## W₂Mo₂SeTe₇ in P3m1, no. 156
rev-vdW-DF2 results
CBM effective mass: 0.58 m₀